Calculations on monoclinic ZrO<sub>2</sub>, space group P21/c, doped with praseodymium (18.8% of cation sites) and containing 4.69% compensating oxygen vacancies (stress-free, Zr<sub>26</sub>Pr<sub>6</sub>O<sub>61</sub> SQS supercell, one configuration) with HSE06 hybrid DFT yield an average clamped static dielectric constant of 20.4, a lowest principal static κ at fixed strain of 18.0, a middle principal static relative permittivity at fixed strain of 20.7 and a largest eigenvalue of the static dielectric tensor at fixed strain of 22.5. Calculations on the first intermediate in the aqueous cleavage of the Si-N bond of Si(OSiH3)2(NH2)-NHSiH3 (a cluster model of silicon oxynitride) by HF with H3PO4 (3 further explicit waters, etchant at 1 mol/L, its parts already together, associative path; at this point: adduct) with ωB97M-V/SMD//B3LYP-D4 yield a Wiberg bond index of the Si–N bond to the leaving group of 0.80, an IAO partial charge of the central Si of 1.80 e and an IAO charge on the leaving N of -1.17 e. Calculations on the Mg-O pair (Mg on Mo's site and interstitial O) in Mo in Im-3m, #229 (supercell, N<sub>sites</sub> = 108) with r2SCAN meta-GGA (remark: not checked against measurements; the interaction reaches far, so further shells and periodic images may matter; only an order of magnitude, with no vibrational entropy) yield a log₁₀ K<sub>pair</sub> at 100 °C (dilute-limit equilibrium ratio of pair concentration to the product of isolated-solute concentrations, all per host atom) of 17.8 and a log₁₀ K<sub>pair</sub> at 400 °C (dilute-limit equilibrium ratio of pair concentration to the product of isolated-solute concentrations, all per host atom) of 10.0. Calculations on P42/nmc HfO<sub>2</sub> containing 12.5 cation% Gd, 6.25 cation% Si and compensating vacancies on 3.12% of O sites (stress-free, Hf<sub>26</sub>Gd<sub>4</sub>Si<sub>2</sub>O<sub>62</sub> SQS supercell, one configuration) with DFT-LDA (remark: the same calculation in r2SCAN+rVV10 missed its lab check; the polar phase is strongly distorted; the tetragonal cell is distorted, and is tetragonal only on average) yield a ΔE relative to the polar Pca2_1 phase of -73.6 meV per formula unit.